{"compound": "reaction Ti(N(CH3)2)2Cl2(g) + 3/2 N2H4(g) → TiN(s) + 2 CH3NCH2(g) + 2 HCl(g) + 2 NH3(g)", "method": "RPBE//rev-vdW-DF2", "remark": "this method missed its lab check, putting depositions too far uphill", "electronic reaction energy [eV]": 0.35, "reaction free energy with each gas at 1 bar (200 °C) [eV]": -2.35, "reaction free energy with each gas at 1 bar (300 °C) [eV]": -2.81, "reaction free energy with each gas at 1 bar (400 °C) [eV]": -3.28}
{"compound": "seventh transition state in the aqueous cleavage of the Si-N bond of SiF2-NH in the ring SiF2NH(SiH2NH)3 (a cluster model of silicon nitride) by water (helped by H3PO4)", "system": "3 further explicit waters, etchant at 1 mol/L, associative path; at this point: Si-O breaks", "method": "B3LYP-D4/C-PCM", "Si-N distance (bond to the leaving group) [Å]": 1.850, "magnitude of the imaginary frequency [cm-1]": 41}
{"compound": "hydroxylated monoclinic ZrO2(-111), with 4.5 bridging OH per nm²", "system": "C atom (bonded to 2 H, C and Ga; C-C 1.52 Å, C-Ga 2.03 Å) of intact adsorbed GaEt3, coverage 0.75 per nm²", "method": "r2SCAN ΔSCF on r2SCAN+rVV10 geometries", "remark": "not checked against measurements; a bond of the surface opens", "core-level C 1s binding-energy shift (relative to C bonded to 2 H, C and Ga in gaseous GaEt3) [eV]": -1.14, "initial-state part of the C 1s shift (relative to C bonded to 2 H, C and Ga in gaseous GaEt3) [eV]": 0.22, "final-state (screening) part of the C 1s shift (relative to C bonded to 2 H, C and Ga in gaseous GaEt3) [eV]": -1.36}
{"compound": "H-covered Ge(100)-p(2×1) with all dimers doubly occupied (one H per dimer Ge)", "system": "N atom (in C6H18N3Ti; bonded to 2 C and Ti; one of 3 alike) of the adsorbed product of the step Ge-H* + Ti(NMe2)4 → Ge-Ti(NMe2)3* + HNMe2, adsorbate coverage of 0.78 per nm²", "method": "HSE06 ΔSCF on r2SCAN+rVV10 geometries", "remark": "not checked against measurements; the product may have lower forms", "core-level N 1s binding-energy shift (relative to N bonded to 2 C and Ti in gaseous Ti(NMe2)4) [eV]": 0.03}